DFT results

[r2SCAN+rVV10] BaSrAuGa in R3m: density of states within about 0.2 eV of the Fermi level = 0.788 states/eV per atom, mean Fermi velocity = 2.723 10⁵ m/s
[r2SCAN meta-GGA] MgRh2Si in Fm-3m: density of states within about 0.2 eV of the Fermi level = 0.304 states/eV per atom, mean Fermi velocity = 4.830 10⁵ m/s, shear modulus (Hill average) = 82.70 GPa, Young's modulus (Hill average) = 218.4 GPa, elastic constant C11 = 306.8 GPa, elastic constant C12 = 150.5 GPa
[DFT-LDA] CdO in Fm-3m, -2.4% uniaxial strain along [001]: density of states within about 0.2 eV of the Fermi level = 0.155 states/eV per atom, mean Fermi velocity = 2.353 10⁵ m/s, energy relative to the unstrained cell = 4.657 meV/atom, uniaxial stress, positive in tension = -5.169 GPa
[r2SCAN meta-GGA] La3Ge in I4/mmm: density of states within about 0.2 eV of the Fermi level = 1.170 states/eV per atom, mean Fermi velocity = 4.107 10⁵ m/s, Drude plasma energy (mean over directions) = 4.781 eV, Drude plasma energy (in the basal plane) = 4.961 eV, resistivity times mean free path, ρλ (mean over directions) = 10.73 10⁻¹⁶ Ω m², resistivity times mean free path, ρλ (in the basal plane) = 9.879 10⁻¹⁶ Ω m²